Simulation summary

## GdYAl2O6 (space group Pmn21)
r²SCAN results
formation energy from the elements: -3.61 eV per atom

## LiMo4B4 (space group P-4m2)
r2SCAN+rVV10 results
formation energy from the elements: -0.40 eV per atom

## Pd2Pt3Ga (space group Cm)
r²SCAN results
formation energy from the elements: -0.30 eV per atom

## NaLaPo2 (space group R-3m)
r2SCAN+rVV10 results
formation energy from the elements: -1.38 eV per atom